Task: estimate the r2SCAN result for rock-salt ScS [Fm-3m].
Answer: transport spin polarization (negative if minority spins dominate) 0.00 %, smallest principal value of the plasma frequency tensor 6.71 eV, highest Drude plasma frequency along any direction 6.71 eV, ρλ 8.6 10⁻¹⁶ Ω m², resistivity–mean free path product along the most favorable axis 8.6 10⁻¹⁶ Ω m² and highest ρλ among the transport axes 8.6 10⁻¹⁶ Ω m²

Q: What does r2SCAN give for Ga<sub>2</sub>Co<sub>2</sub>Ge [P-3m1, #164]?
A: The transport spin polarization (negative if minority spins dominate) is 0.00 %, the smallest principal value of the plasma frequency tensor is 3.77 eV, the highest Drude plasma frequency along any direction is 5.12 eV, the ρλ is 10.1 10⁻¹⁶ Ω m², the resistivity–mean free path product along the most favorable axis is 8.6 10⁻¹⁶ Ω m² and the highest ρλ among the transport axes is 15.7 10⁻¹⁶ Ω m².